PtPdSbI (11-20) in P3m1, #156 (6.3 Å film) was studied in PET-OMAD-S (machine-learned potential), where its specific surface energy equals 0.43 J/m2. Within GGA-PBE, MnP-type nickel monosilicide (001) (8.4 Å film) is found to have a specific surface energy of 1.84 J/m2. The (11-20) surface of InGaPAs in P3m1 (8.1 Å film) was studied in SevenNet-0+D3(BJ) (machine-learned potential), where its specific surface energy equals 0.64 J/m2. Within GGA-PBE, the (100) surface of Fe-Ni compound FeNi2 in I4/mmm, #139 (5.0 Å film) is found to have a specific surface energy of 2.38 J/m2. rocksalt yttrium antimonide (001) in Fm-3m, #225 (18.6 Å film) was studied in GGA-PBE, where its specific surface energy equals 0.53 J/m2. The (11-20) surface of indium aluminum selenide InAlSe3 in R3c, #161 (13.3 Å film) was studied in PW91 (remark: doubtful: it includes the strain energy of another functional's geometry), where its specific surface energy equals 0.29 J/m2. The (0001) surface of Pt-Rh compound Pt2Rh in P-3m1, #164 (6.8 Å film) was studied in GGA-PBE, where its specific surface energy equals 1.40 J/m2. Within GGA-PBEsol, the (100) surface of Fe-Co compound Fe2Co in Fmmm, #69 (7.0 Å film) is found to have a specific surface energy of 2.92 J/m2. Within PBE+D3(BJ), magnesium metasilicate ilmenite (10-11) (7.8 Å film) (remark: doubtful: it includes the strain energy of another functional's geometry) is found to have a specific surface energy of 2.08 J/m2. When the (110) surface of GaP (F-43m) is measured, the surface energy is 1.9 J/m² (zinc-blende, (110) face). Within LAK, the (110) surface of gallium phosphide (GaP) (5.8 Å film) (remark: doubtful: it includes the strain energy of another functional's geometry) is found to have a specific surface energy of 0.97 J/m2. The (001) surface of rubidium bismuth oxide RbBiO2 in C2/c, #15 (7.6 Å film) was studied in SevenNet-0 (machine-learned potential), where its specific surface energy equals 0.29 J/m2. The (100) surface of barium disulfide (BaS2) in Cmmm, #65 (8.6 Å film) was studied in PET-MAD-S 1.6 (machine-learned potential), where its specific surface energy equals 0.84 J/m2.